[DFT-r2SCAN] CuPt5 (C2/m, No. 12): interband ε2 (3 eV) = 10, interband ε2 (5 eV) = 4.8
[r²SCAN+rVV10] Au2ZnSiTe4 (I-42m, No. 121): colour CIELAB (L*) = 66, colour CIELAB (a*) = -2, colour CIELAB (b*) = -4, colour CIELAB (C*) = 4
[DFT-r2SCAN] Ga2Mo2Y (I4/mmm, No. 139): unscreened plasma energy of free electrons = 4.50 eV, least unscreened plasma energy over polarisations = 3.02 eV, lowest plasmon = 16.99 eV, sunlight absorbed by an opaque piece = 42 %, daylight through a 10 nm film = 14 %, width of hyperbolic range = 0.00 eV
[DFT-r2SCAN] CuNi3Y2Si4 (P-4m2, No. 115): states at the Fermi level per eV per atom of its element (Y 4d) = 0.48, states at the Fermi level per eV per atom of its element (Ni 3d) = 0.35, states at the Fermi level per eV per atom of its element (Cu 3d) = 0.12, states at the Fermi level per eV per atom of its element (Si 3p) = 0.26